Calculated properties

atomic S on the TiN(100) surface, 1.4 S atoms/nm², most stable site / rev-vdW-DF2 / largest displacement of a host atom 0.57 Å / strain energy of the host lattice 1.55 eV
protonolysis reaction InF3 + (CH3)2NNH2 → In(CH3N(CH3)NH)F2 + HF in the gas phase / collision-limit rate theory on ωB97M-V//ωB97X-D3(BJ) (remark: this method missed its lab check on rates; no saddle was found, and the real rate may be far lower; the pair may be trapped as a complex) / log10 of an upper bound on the reaction probability per collision (100 °C, high-pressure limit) -2.9 / log10 of an upper bound on the reaction probability per collision (200 °C, high-pressure limit) -2.6 / log10 of an upper bound on the reaction probability per collision (300 °C, high-pressure limit) -2.3 / log10 of an upper bound on the reaction probability per collision (400 °C, high-pressure limit) -2.2
a Ge dangling bond (backed by three O) with added H near the interface of GeO2 on Ge(111), 5.9 Å into the amorphous GeO2 from interface 2 / r²SCAN (remark: one site in one model; its depth differs with its charge; a lower structure may be missing; not checked against measurements) / binding energy (positive if bound) relative to a free H atom (Fermi level at the VBM of Ge) 3.48 eV / binding energy (positive if bound) relative to a free H atom (Fermi level at mid-gap of Ge) 3.61 eV
ordered GeSe<sub>0.25</sub>S<sub>0.75</sub> in P-1, triclinic, Si<sub>Ge</sub> defect, ordered alloy, Wyckoff site 2i with 3 S neighbors at an average distance of 2.44 Å, chemical potentials of the pure elements / rev-vdW-DF2 with HSE06 band edges (remark: not checked against measurements) / formation energy with Fermi level in mid gap 0.39 eV / most stable charge with Fermi level in mid gap 0.00 e
Al(CH<sub>3</sub>)<sub>2</sub>* + RhCl(CO)<sub>2</sub>* → Al(CH<sub>3</sub>)<sub>2</sub>Cl* + Rh(CO)<sub>2</sub>* on Rh(100) / rev-vdW-DF2 / Rh-Cl distance in the transition state (breaking bond) 4.21 Å / Al-Cl distance in the transition state (forming bond) 2.76 Å / magnitude of the transition state's imaginary frequency (rigid slab) 116 cm-1 / net Bader charge on the adsorbate in the transition state 0.53 e / zero-point correction to the forward barrier 0.04 eV
Al<sub>2</sub>SiO<sub>5</sub> in non-crystalline form, reaction Al-O + H2 → Al-H + H-O of one molecule with one Al-O bond, before the molecule arrives at one representative 1.74 Å Al–O bond, attacked Al coordinated by 4 O, leaving O by 3 Al at 100° and 129° to that bond / r2SCAN+rVV10 (remark: a learned potential made the glass) / Bader charge of the attacked Al 2.49 e / Bader charge of the leaving O -1.66 e
amorphous InGaZnO_x (In/Ga/Zn molar ratio 3/1/1), O atom (bonded to 2 In and 2 Ga; 3.96 Å from the defect) at interstitial H (charge -1; as a hydroxyl; nearest metals Zn at 2.6 Å, In at 2.9 Å, In at 2.9 Å, Ga at 3.0 Å and In at 3.1 Å) / HSE06 on r2SCAN geometries (remark: such values missed their lab check; a learned potential made the glass; it may ionize in a larger cell; metals trap two of the electrons, and in HSE06 such forms are almost never as stable as charge +1) / quadrupole coupling C_Q of ¹⁷O 1.63 MHz
Mn at the coincidence-site interface joining Rh(111) to TiN(001), substitutional at the most loosely packed Rh site, 1.00 nm² per solute, 16:11 supercell matching, rotation 4.3°, in-plane strain in TiN of 2.4% and -0.8% / r²SCAN (remark: not checked against measurements; an idealized interface, with no sites tried inside the TiN) / segregation energy from a substitutional site in bulk Rh (negative if bound) -0.09 eV
α-aluminum(III) oxide in R-3c, rhombohedral, Ca<sub>Al</sub>–F<sub>O</sub> pair, charge -1, spin 1/2, about C1 symmetry, nucleus: O with 4 Al at 1.86 to 1.98 Å, 1.91 Å from the atom with the most spin / HSE (remark: this charge is never the stable one) / isotropic ¹⁷O hyperfine coupling a -56.0 MHz / axial ¹⁷O hyperfine coupling b (A∥ = a + 2b) -3.37 MHz / quadrupole coupling eQVzz/h of ¹⁷O 2.33 MHz / field-gradient asymmetry η 0.41 / net spin on the atom (in its Voronoi cell) 0.029 electrons / net s spin on the atom (in its PAW sphere) 0.006 electrons
gas-phase ligand exchange TiH2CpCl + SiH4 → TiH3Cp + SiH3Cl / CCSD(T)//ωB97X-D3(BJ) (remark: not checked against measurements) / reaction enthalpy at 298 K 139.1 kJ/mol
monoclinic zirconium(IV) oxide in P2<sub>1</sub>/c, monoclinic, Tc<sub>Zr</sub> defect, charge 0, spin 3/2, about C1 symmetry, nucleus: O with 1 Tc at 1.94 Å and 2 Zr at 2.07 to 2.18 Å, 1.94 Å from the atom with the most spin / HSE / isotropic ¹⁷O hyperfine coupling a -1.56 MHz / axial ¹⁷O hyperfine coupling b (A∥ = a + 2b) 3.58 MHz / quadrupole coupling eQVzz/h of ¹⁷O -3.21 MHz / field-gradient asymmetry η 0.36 / net spin on the atom (in its Voronoi cell) 0.116 electrons / net s spin on the atom (in its PAW sphere) 0.001 electrons
β-Si3N4(0001) with 6.0 NH2 and 6.0 NH per nm², band of the antisymmetric Si-N stretch of N bonded to Hf and two Si (one mode per cell) at the reacting site before the step N-HfCl(NH2)2* + NH3 → N-Hf(NH2)3* + HCl (earlier: HfCl4 binds at N-H and loses Cl as HCl, then NH3 replaces the grafted group's Cl with NH2, releasing HCl (twice)), 1.5 nm² cell / rev-vdW-DF2 (remark: such values missed their lab check in r2SCAN+rVV10) / harmonic wavenumber 1050 cm-1
hydroxyl-terminated hexagonal La<sub>2</sub>O<sub>3</sub>(0001) with a surface OH density of 10.0 nm⁻², surface O atom (bonded to 2 H and 2 La; donating an H bond to O; 0.1 Å above the adsorbate-free surface's top heavy atom) beside reacted SiMe3Cl (split into C3H9Si (on O) and Cl (on La)), adsorbed at a surface density of 0.83 × 10¹⁴ per cm² / HSE06 ΔSCF on r2SCAN+rVV10 geometries (remark: its lab check passed, but had no case like this; one of several forms of this termination; the surface is metastable, as it has a lower form; the substrate's O line converged slowly; other products may be lower; a little less sure, as it converged slowly) / core-level O 1s binding-energy shift (relative to the substrate's own line) 4.82 eV
4H-carborundum, Si<sub>C</sub>–Va<sub>C</sub> pair, hexagonal and quasi-cubic C sites, net spin 1 μB at charge +1 and 0 μB at charge 0, metastable configuration at charge +1 / r²SCAN (remark: such values missed their lab check) / emission width at 0 K (electron capture at charge +1) 0.37 eV / emission width at 0 K (hole capture at charge 0) 0.35 eV
α-cristobalite SiO2(101) with 4.9 single silanols per nm², C atom (bonded to 3 H and C; one of 10 alike) of intact adsorbed Sr(C5Me5)2, coverage 0.61 per nm² / PBEsol ΔSCF on r2SCAN+rVV10 geometries (remark: not checked against measurements; at best metastable, as a reacted form is lower) / core-level C 1s binding-energy shift (relative to C bonded to 3 H and C in gaseous Sr(C5Me5)2) -1.06 eV
W substituting for Sc at the Σ11 (113)[1-10] symmetric tilt grain boundary in L12 Al3Sc, 0.9 solute atoms per nm² / r²SCAN (remark: not checked against measurements) / segregation energy from the same sort of site in bulk Al3Sc (negative if bound) (most stable site) -0.88 eV
unfunctionalized AlN(10-10), ordered monolayer of the amine C8H19N (R-NH2 → RNH2*, R = octyl), grafting density 4.32 molecules/nm², 2 per simulation cell / r2SCAN+rVV10 on rev-vdW-DF2 geometries (remark: not checked against measurements; protons moved, so the layer isn't quite the equation's product) / reaction energy per molecule (from the uncoated surface and the gas, negative if favourable) -3.17 eV
free-standing Hf<sub>0.5</sub>Zr<sub>0.5</sub>O<sub>2</sub> slab (parent phase: polar orthorhombic Pca21, orientation: (101), cation layers: 8), polar along c, Hf and Zr ordered in alternate layers, after adsorption of 1 NH<sub>3</sub> on each face of the 37 Å² cell / r2SCAN+rVV10 (remark: not checked against measurements; it may have no barrier to the lower form; only metastable) / mean bond length in cation layer 7 (counted from the polarization's positive face) 2.117 Å / mean bond length in cation layer 8 (counted from the polarization's positive face) 2.095 Å
monoclinic HfO<sub>2</sub>(001) after fluorination, with 7.6 F atoms/nm² in bridge sites, C atom (bonded to 2 H, O and C) of intact adsorbed EtOH, adsorbed at a surface density of 0.95 × 10¹⁴ per cm² / r2SCAN ΔSCF on r2SCAN+rVV10 geometries (remark: not checked against measurements; one of several forms of this termination; the surface is metastable, as it has a lower form) / core-level C 1s binding-energy shift (relative to C bonded to 2 H, O and C in gaseous EtOH) 0.05 eV / initial-state part of the C 1s shift (relative to C bonded to 2 H, O and C in gaseous EtOH) 1.30 eV / final-state (screening) part of the C 1s shift (relative to C bonded to 2 H, O and C in gaseous EtOH) -1.25 eV
Ru(EtCp)2 adsorbed on bare Si0.5Ge0.5(100), with buckled dimers (p(2×2)), non-dissociative adsorption, θ = 0.82 nm⁻² / r2SCAN+rVV10 (remark: partly dissociated, with a bond stretched by over 18%; one random arrangement of the alloy) / shortest bond from adsorbate Ru to surface Si 2.45 Å / largest change in Ru-C bond length on adsorption 2.428 Å / largest change in C-H bond length on adsorption 0.071 Å
gaseous Ti(C5Me5)H3, name: trihydrido(pentamethylcyclopentadienyl)titanium / binary-encounter-Bethe (BEB) theory on G0W0 levels//ωB97X-D3(BJ) (remark: not checked against measurements) / total electron-impact ionization cross section at 70 eV 31.8 Å² / total electron-impact ionization cross section at 100 eV 30.7 Å² / total electron-impact ionization cross section at 200 eV 24.1 Å² / total electron-impact ionization cross section at 500 eV 14.0 Å² / total electron-impact ionization cross section at 1000 eV 8.48 Å²
monoclinic gallium sesquioxide, Fe<sub>Ga</sub>–Si<sub>Ga</sub> pair, charge +1, spin 5/2, on the Ga site with 4 O at a mean 1.84 Å and the Ga site with 6 O at a mean 2.00 Å, about Cs symmetry, nucleus: O with 1 Si at 1.65 Å and 1 Fe at 2.10 Å, 2.1 Å from the atom with the most spin / r2SCAN on HSE06 geometries (remark: in a test radical the isotropic part was over 25% off the all-electron value) / isotropic ¹⁷O hyperfine coupling a -11.0 MHz / axial ¹⁷O hyperfine coupling b (A∥ = a + 2b) -2.54 MHz
bare tetragonal SrTiO3(001), TiO2-ended, ordered monolayer of the thiol C6H6S (R-SH → RS* + H*, R = phenyl, H* on a surface anion), grafting density 2.2 molecules/nm², 2 per simulation cell / BEEF-vdW on rev-vdW-DF2 geometries (remark: this kind of calculation missed its lab check; such changes were mostly too negative) / change in work function on coating (the step in the vacuum level, with no band bending) 0.43 eV
ZnTe (F-43m) with a substitutional antimony concentration of 1.1×10²¹ cm⁻³ (6.25% of the tellurium sublattice), neutral dopant repeated periodically, cell clamped at the dopant-free r2SCAN+rVV10 lattice, SO coupling ignored / r²SCAN (remark: not checked against measurements) / Fermi level below the valence band edge (undoped host with as many holes in rigid bands) 0.252 eV / density of states at the Fermi level (undoped host with as many holes in rigid bands) 7e+21 per eV per cm³
gaseous SiF2(OiPr), name: difluoro(isopropoxo)silicon / binary-encounter-Bethe (BEB) theory on G0W0 levels//ωB97X-D3(BJ) (remark: not checked against measurements) / electron-impact ionization rate coefficient (Maxwellian electrons, kT = 2 eV) 1.7e-16 m³/s / electron-impact ionization rate coefficient (Maxwellian electrons, kT = 3 eV) 1.7e-15 m³/s / electron-impact ionization rate coefficient (Maxwellian electrons, kT = 5 eV) 1.3e-14 m³/s / electron-impact ionization rate coefficient (Maxwellian electrons, kT = 10 eV) 8.2e-14 m³/s
Ta(CH<sub>3</sub>)<sub>3</sub>Cl<sub>2</sub> + CF<sub>3</sub> → Ta(CH<sub>2</sub>)(CH<sub>3</sub>)<sub>2</sub>Cl<sub>2</sub> + CHF<sub>3</sub> (abstraction, gas phase) / r2SCAN-D4//ωB97X-D3(BJ) (remark: the same calculation in ωB97M-V missed its lab check on activation energies) / activation enthalpy at 298 K (from separated reactants, doublet path) 11.7 kJ/mol
amorphous InGaZnO4 with 6.9 OH per nm², band of the antisymmetric C-H stretch of CH3 bonded to Ga (2 modes per cell) at the reacting site after the step O-GaMe2* + H2O → O-GaMe(OH)* + CH4 (earlier: GaMe3 binds at O-H and loses Me as CH4), 1.2 nm² cell / rev-vdW-DF2 (remark: not checked against measurements; one small patch, and a learned potential made the glass; the product may have lower forms) / infrared intensity (per cell, field normal to the surface) 0.2 km/mol
copper in Fm-3m, cubic, Pb impurity on the (111) surface, non-reconstructed (557) slab, (100)-type close-packed steps, terraces 12.4 Å across, Pb_ad in a terrace fcc site, line density 1/(7.6 Å) parallel to the step / GGA-PBEsol / height above the unrelaxed terrace 2.13 Å / shortest Pb-Cu distance 2.65 Å
(10-10) cobalt metal surface in P6<sub>3</sub>/mmc, hexagonal, terrace terminated by a closely spaced double layer, without reconstruction / GGA-PBEsol (remark: not checked against measurements) / surface energy 2.7 J/m²; vs measured: Co (Fm-3m): mean surface energy = 2.282 J/m² (high temperature, near melting point)
Ni diffusion in bulk hcp Ru / RPBE (remark: the same calculation in r2SCAN missed its lab check) / activation energy including any defect formation 4.52 eV
an O vacancy with added N near the interface of amorphous HfO2 on monolayer WS2, 1.1 Å into the amorphous HfO2 from interface 1 / r2SCAN+rVV10 (remark: one site in one model; a metastable level in HSE06; the same calculation in HSE06 missed its lab check) / transition level above valence band of monolayer WS2 (+1/0) 1.41 eV / transition level above valence band of monolayer WS2 (0/-1) 1.22 eV
vapor-phase ligand metathesis of SiH<sub>2</sub>ClCH<sub>3</sub> with Al(CH<sub>3</sub>)<sub>3</sub> giving SiH<sub>2</sub>(CH<sub>3</sub>)<sub>2</sub> and Al(CH<sub>3</sub>)<sub>2</sub>Cl / r2SCAN-D4//ωB97X-D3(BJ) (remark: not checked against measurements) / reaction enthalpy at 298 K -75.3 kJ/mol